Simulation summary

Compound; Symmetry; Case; Functional; Remark; Result
the reaction Ni(CH3N(CH3)CH2CHN(CH3)CH3)* → Ni* + CH3N(CH3)CH2CHN(CH3)CH3* on Ni-terminated δ-Ni2Si(100) (axes b < a < c); -; -; rev-vdW-DF2; this method puts whole depositions too far uphill; ΔE_rxn (species adsorbed separately) 0.11 eV
InGaZnO4; P2/m; Hf on In's site next to a vacancy of Ga, Ga and Zn ordered in rows, charge -2, on the In site with 6 O at 2.15 to 2.21 Å, atom: O with 1 Ga at 1.80 Å and 2 Zn at 1.88 to 2.01 Å, 2.2 Å from the defect; HSE06 ΔSCF on r²SCAN geometries; such values missed their lab check; "O 1s core-level shift relative to the same site in the perfect crystal -1.91 eV; ΔEB(O 1s) relative to the perfect-crystal O site average -1.64 eV"
amorphous 3:1:2 indium-gallium-zinc oxide; -; 12 Ga atoms, defect-free quenched configuration #5; r²SCAN with semicore states; "such values missed their lab check; a learned potential made the glass"; "absolute gallium-71 quadrupolar coupling C_Q averaged over all gallium atoms 19.3 MHz; site-averaged magnitude of the ⁷¹Ga NMR quadrupolar coupling C_Q (10 sites with 4 O in the first coordination shell) 17.6 MHz"
amorphous Si₃N₄ with 4.3 NH₂ and 4.3 NH per 100 Å² of surface; -; "(cyclopentadienyl)tris(dimethylamido)hafnium adsorbed on a full inhibitor layer of butylamine (bound by BuNH2 → C4H11N*; 1.7 per nm²), less one molecule per cell,, surface cell area 1.16 nm²"; ωB97M-V//r²SCAN+rVV10; "not checked against measurements; one patch of a glass that a learned potential made; the slab has a lower form"; molecular ΔE_ads (negative for binding) -1.31 eV
decomposition of Zn(C₂H₅)* to Zn* + C₂H₅* over Ru(0001); -; -; non-spin-polarized r²SCAN+rVV10//rev-vdW-DF2 in VASP; "the same calculation in rev-vdW-DF2 missed its lab check; these minima needn't be the lowest"; "forward barrier height from the neighbouring reactant-side minimum to the transition state 0.258 eV; reverse activation energy relative to the adjacent product-side local minimum 0.508 eV"
NO adsorbed on the bare (111) facet of Pt; -; molecularly adsorbed at 0.94 per nm²; r²SCAN+rVV10; the program warned about an electronic state; "shortest bond from adsorbate N to surface Pt 2.05 Å; largest change in d(N–O) from the free to the adsorbed molecule 0.050 Å"
amorphous 2:1:2 indium-gallium-zinc oxide; -; "O atom (neighbours Ga at 1.87 Å (which has 5 O), Zn at 1.92 Å (4 O), Zn at 1.98 Å (5 O); 3.32 Å from the defect) at an O vacancy (charge +1; the missing O was bonded to 1 In and 3 Zn; nearest metals In at 2.2 Å, Zn at 2.2 Å, Zn at 2.3 Å, Zn at 2.5 Å and Zn at 3.7 Å)"; DFT (r2SCAN); "a learned potential made the glass; it may ionize in a larger cell; this form is never the stable one in HSE06"; "s-channel spin population in the atom's projector augmented-wave sphere 0.005 electrons; p-electron spin moment of the atom within its PAW sphere 0.028 electrons"
gas-phase dissociation InBr3(OMe2) → InBr3 + Me2O; -; -; ωB97M-V//ωB97X-D3(BJ); not checked against measurements; energy required to break the bond at T = 0 K 0.97 eV
amorphous SiO2 with 4.1 OH per nm²; -; Mo(CO)6 adsorbed, 1.45 nm² cell; transition-state theory on HSE06-D3(BJ)//r²SCAN+rVV10; "not checked against measurements; one patch of a glass that a learned potential made; the slab has a lower form"; "Ea(molecular desorption, 250 °C) in the Arrhenius rate law 0.78 eV; base-10 logarithm of the rate constant for desorption of the intact molecule in s⁻¹ at 150 °C 8.3; base-10 logarithm of the rate constant for desorption of the intact molecule in s⁻¹ at 250 °C 10.1; base-10 logarithm of the rate constant for desorption of the intact molecule in s⁻¹ at 350 °C 11.3; base-10 logarithm of the rate constant for desorption of the intact molecule in s⁻¹ at 450 °C 12.1"
(La + Sb)-doped rutile TiO₂ (8-f.u. cell, Ti sites substituted with 1 La and 1 Sb); -; lowest in energy of the arrangements tried, cell shape and volume relaxed, space group C2; DD-PBE0 on r²SCAN+rVV10 geometries; "not checked against measurements; the rutile cell is partly reconstructed; functionals give different forms of the rutile cell"; calculated bandgap 3.9 eV
the gas-phase dissociation HfOI → HfI + O; -; -; ωB97M-V//ωB97X-D3(BJ); not checked against measurements; energy required to break the bond at T = 0 K 7.47 eV
gas-phase electron-impact dissociative ionization e + PO₂(OH) → PO(OH)⁺ + O + 2e; -; -; ωB97M-V//ωB97X-D3(BJ); not checked against measurements; thermodynamic energy threshold E_thr at 0 K 15.82 eV
CH₃C(O)₂CHC(CH₃)O* dissociation into CH₃C(CH)O* and CH₃C(O)O* on Cu(111); -; -; harmonic transition-state theory on RPBE//rev-vdW-DF2; -; "log10 of the forward rate constant in s⁻¹ at 200 °C 10.2; log10 of the forward rate constant in s⁻¹ at 300 °C 10.8; log10 of the forward rate constant in s⁻¹ at 400 °C 11.3; base-10 logarithm of the per-site reverse rate constant in s⁻¹ at 300 °C and unit coverages -4.2"
hexagonal BN; -; tantalum interstitial; hybrid DFT (HSE06); "a lower state may be missing; spin-orbit coupling matters here, and is left out; less sure for a partly filled d or f shell; the host's gap may be too narrow; this method missed its lab check"; "(2+/+) defect level above the top of the valence band 1.99 eV; (2+/+) defect level below the bottom of the conduction band 3.52 eV; (+/0) defect level above the top of the valence band 2.99 eV; donor ionization energy (+/0) 2.53 eV; acceptor ionization energy (0/-) 4.66 eV; (0/-) defect level below the bottom of the conduction band 0.85 eV"
*Ti(C₂H₄)F₃ → *TiF₃ + *C₂H₄ on the Al-terminated (110) facet of Al₃Ti; -; -; RPBE//rev-vdW-DF2; -; Ea from the adsorbed reactant 0.79 eV
gas-phase dissociative ionization e⁻ + Ti(OiPr) → Ti + OiPr⁺ (rearranged) + 2 e⁻; -; -; r²SCAN-D4//ωB97X-D3(BJ); "not checked against measurements; a ground state's spin is unsure"; thermodynamic energy threshold E_thr at 0 K 10.31 eV
beta-Ga₂O₃; -; gallium-site chromium, charge +1, spin 1, on the Ga site with 6 O at a mean 2.00 Å, about Cs symmetry, nucleus: Ga with 4 O at 1.83 to 1.86 Å, 3.33 Å from the atom with the most spin, mean of 2 alike; PBEsol on HSE06 geometries; the isotropic part lacks core polarization; "isotropic hf interaction constant a of ⁶⁹Ga 28.6 MHz; dipolar hyperfine coupling T(⁶⁹Ga) (A∥ = A_iso + 2T) 1.52 MHz"
Cl-passivated Si(001)-(2×1) with rebonded SB step edges; -; "reaction Si2H6(g) + Cl* → SiH3* + SiH3Cl(g) (exchange with a surface group; the two bonds swap partners) at a surface Si atom that is rebonded to a step, 4.73 nm² supercell"; HSE06-D3(BJ)//r²SCAN+rVV10 with a ωB97M-V cluster correction; not checked against measurements; reactant adsorption energy (negative if bound) -0.38 eV
gaseous Hf(NMe2)(OEt); -; name: (dimethylamido)(ethoxo)hafnium; ωB97M-V//ωB97X-D3(BJ); more diffuse functions might bind the anion more; "Hf-centred 5d character of the orbital holding the additional electron in the structurally relaxed anion 92 %; fraction of the excess-electron orbital not spanned by the occupied free-atom shells at the anion equilibrium geometry 7 %; r.m.s. radius of the attached electron's orbital in the geometry-optimised anion 1.8 Å"
Gd/F co-substituted tetragonal Hf₀.₅Zr₀.₅O₂ of space group P42/nmc, with Gd on 6.25% of cation sites and F on 3.12% of anion sites; -; zero external stress, random alloy modelled by one Hf₁₅Zr₁₅Gd₂O₆₂F₂ SQS; DFT-LDA; the same calculation in r2SCAN+rVV10 missed its lab check; "orientationally averaged static dielectric constant, clamped cell 41.6; minimum principal static dielectric constant (clamped, constant strain) 21.2; intermediate principal component of the static permittivity tensor (clamped) 49.6; largest principal static dielectric constant at fixed strain 53.8"
regular Si-O bond near the interface of SiO2 on the polar faces of GaN; -; 1.3 Å into the amorphous SiO2 from interface 1, the Ga face, (0001), of GaN against SiO2, total charge 0, reaction: among the atoms of Si-O + H2, a step that breaks Ga-O and H-H and forms Ga-H and O-H; DFT (r2SCAN); "one path at one site in one model; a more direct path may be much lower; not checked against measurements"; transition-state energy relative to the isolated neutral site and gas-phase H₂ 2.62 eV
aqueous cleavage of the Si-O bond of Si(OSi(OH)3)(OH)2-OSi(OH)3 (a cluster model of SiO2) by water; -; pure water, 3 explicit water molecules added, via the associative pathway; ωB97M-V/SMD//B3LYP-D4; this method missed its lab check; "activation free energy at 25 °C (largest rise from the reactants or any earlier minimum) 81.2 kJ/mol; lg(k/s⁻¹) per bond from Eyring theory in pure H2O at 25 °C -1.4"
polar orthorhombic (Pca21) Hf0.5Zr0.5O2 with Y on 3.12% of the cation sites and H on 1.56% of the anion sites; -; stress-free, one quasi-random Zr16Hf15YO63H cell, single domain, axis 1 the long one and 3 along the polarization as counted from fluorite; DFT (PBEsol); not checked against measurements; "piezoelectric tensor element e33 -1.41 C/m2; piezoelectric tensor element e31 -1.45 C/m2; piezoelectric tensor element e32 -1.55 C/m2; piezoelectric tensor element e15 -0.22 C/m2; piezoelectric tensor element e24 0.71 C/m2"
initially bare Mo(110), after adsorbing 7.2 Cl per nm²; -; removal of one surface atom as MoCl4(g), 0.84 nm² cell; RPBE//r²SCAN+rVV10; "not checked against measurements; an upper bound"; energy required for removal at the least strongly held site found, any ligands being taken from the surface 6.30 eV
L12 Al₃Sc; -; aluminum-site molybdenum; DFT (PBEsol); not checked against measurements; "ΔEf at a hydrostatic volume change ΔV/V0 = -1.5% 19 meV; ΔEf at a hydrostatic volume change ΔV/V0 = +1.5% -18 meV; E_f(ε) − E_f(0) for biaxial strain ε = -2% in the (001) plane, most favorable orientation -59 meV; E_f(ε) − E_f(0) for biaxial strain ε = +2% in the (001) plane, most favorable orientation -88 meV; formation enthalpy change with uniaxial loading along [100] to -1% strain, for the preferred defect orientation -12 meV; formation enthalpy change with uniaxial loading along [100] to +1% strain, for the preferred defect orientation -43 meV"
180° domain wall on (100) in polar orthorhombic (Pca21) Hf₀.₅Zr₀.₅O₂; -; with the tetragonal pattern kept and the polar layers shifted by half a cell, cations ordered in planes that alternate along c; r²SCAN+rVV10; -; "lav(Hf), domain interior 2.144 Å; lav(Zr), domain interior 2.160 Å; lav(Hf), domain wall 2.155 Å; lav(Zr), domain wall 2.170 Å; mean bond length about Hf atoms at the energy maximum along the wall-migration path 2.130 Å; mean bond length about Zr atoms at the energy maximum along the wall-migration path 2.167 Å"
Hf₂Al₃; Fdd2; -; RPBE//rev-vdW-DF2; -; heat of formation -0.4 eV/atom
α-GaN; -; gallium-site boron complexed with a gallium-site vacancy, charge -3, C1 symmetry, local vibrational mode: the highest of 6 found about its light atoms, mainly a stretch of N-B; PBEsol at r²SCAN's lattice; "the defect has a further local mode, which wasn't calculated; further local modes may be missing"; harmonic wavenumber ν̃ 930 cm-1
gaseous Nb(NtBu)(OH)2⁺; -; singlet, cation of: (tert-butylimido)dihydroxoniobium; ωB97X-D3(BJ); -; "Nb-N internuclear distance 1.706 Å; central atom–ligand distance d(Nb–O) 1.855 Å; angle N-Nb-O 107 °; O–Nb–O interatomic angle 111 °"
CH₃OH* on Si-terminated t-WSi₂(112); -; -; detailed balance with unit sticking on rev-vdW-DF2; this method missed its lab check on binding energies; "log₁₀ of the desorption rate coefficient in s⁻¹ at 200 °C 9.3; log₁₀ of the desorption rate coefficient in s⁻¹ at 300 °C 10.4; log₁₀ of the desorption rate coefficient in s⁻¹ at 400 °C 11.2"
Si–O bond rupture in Si(OH)₂F-OH on reaction with HF in aqueous medium; -; microsolvated by 3 extra waters, 1 mol/L etchant, associative route; LC-ωPBE-D3(BJ)/SMD//B3LYP-D4; "this method missed its lab check; in ωB97M-V/SMD it lies below a neighboring minimum, so is no barrier from that side"; G(TS2) − G(separated reactants) for H transfer at 25 °C 19.8 kJ/mol
NiCl₂ bulk; R-3m; etch reaction NiCl2(s) + 2 CH3OH(g) → Ni(OCH3)2(g) + 2 HCl(g); rev-vdW-DF2//r²SCAN+rVV10; only r2SCAN+rVV10 has a lab check's verdict; ΔE_rxn per atom removed (overall reaction) 3.12 eV